Computed values

A Cl atom (bonded to Al, and to Ru of the surface) of intact adsorbed AlMe2Cl on Ru(0001)-p(2×2)-O (θ = 1/4, hcp sites) (surface coverage 0.99 nm⁻²) was studied in r2SCAN ΔSCF on r2SCAN+rVV10 geometries (remark: its lab check passed, but had no case like this), where its core-level Cl 2p3/2 binding energy (from the Fermi level, calibrated to one measured line) equals 198.41 eV.

A Cl atom (bonded to 3 Ir of the surface; one of 2 alike) of the adsorbed product of the step MoO2Cl* → MoO2* + Cl* (earlier: MoO2Cl2 dissociates at its bond to Cl) on bare Ir(111) (coverage 0.98 per nm²) was studied in RPBE ΔSCF on r2SCAN+rVV10 geometries (remark: its lab check passed, but had no case like this; the product may have lower forms), where its core-level Cl 2p3/2 binding energy (from the Fermi level, calibrated to one measured line) equals 198.80 eV.

A Cl atom (bonded to Mo, and to Ni of the surface) of intact adsorbed MoO2Cl2 on pristine NiSi(010) in the Pnma setting with b as the smallest lattice parameter (surface coverage 0.89 nm⁻²) was studied in r2SCAN ΔSCF on r2SCAN+rVV10 geometries (remark: its lab check passed, but had no case like this; the thin slab distorts; the surface is metastable, as it has a lower form), where its core-level Cl 2p3/2 binding energy (from the Fermi level, calibrated to one measured line) equals 198.59 eV.

A Cl atom (bonded to Al; one of 3 alike) of intact adsorbed AlCl3 on α-cristobalite SiO₂ (101) with a trimethylsiloxy grafting density of 2.4 nm⁻² and a surface OH density of 2.4 nm⁻² (surface coverage 0.61 nm⁻²) was studied in PBEsol ΔSCF on r2SCAN+rVV10 geometries (remark: its lab check passed, but had no case like this; one of several forms of this termination), where its core-level Cl 2p3/2 binding energy (from the vacuum level of the adsorbate-free surface, calibrated to one measured line) equals 204.14 eV.